formula; system; functional; remark; result
Si(111) with a single hydrogen atom chemisorbed on each first-layer silicon atom; etch step (*Si)3SiCl + H2O(g) → (*Si)2SiCl(OH) + *SiH (H2O breaking the Si-Si back bond), lateral cell size: 1.15 nm²; transition-state theory on r²SCAN+rVV10; this method missed its lab check on barriers; "log10 of the reaction rate per free site in s⁻¹ from the gas phase at 1 Torr and 25 °C -26.9; log10 of the reaction rate per free site in s⁻¹ from the gas phase at 1 Torr and 250 °C -14.4; log10 of the reaction rate per free site in s⁻¹ from the gas phase at 1 Torr and 600 °C -7.6; log10 of the elementary-step rate constant in s⁻¹ from the adsorbed state at T = 25 °C -20.9"
crystalline SiO2 in the α-cristobalite form, (101) face, with 4.9 F atoms/nm²; ligand transfer F* + BBr3 → Br* + BFBr2, which hands Br to a top Si atom (originally bonded to 3 O and 1 F), in-plane supercell area: 1.63 nm2; transition-state theory on r²SCAN+rVV10; this method missed its lab check on barriers; "log10 of the reaction rate per free site (s⁻¹) from the gas at 1 Torr and 150 °C -12.8; log10 of the reaction rate per free site (s⁻¹) from the gas at 1 Torr and 250 °C -10.3; log10 of the reaction rate per free site (s⁻¹) from the gas at 1 Torr and 350 °C -8.5; log10 k_ads→TS (s⁻¹) at 150 °C, adsorbed state as reactant -5.0; log10 k_ads→TS (s⁻¹) at 250 °C, adsorbed state as reactant -1.8; log10 k_ads→TS (s⁻¹) at 350 °C, adsorbed state as reactant 0.4"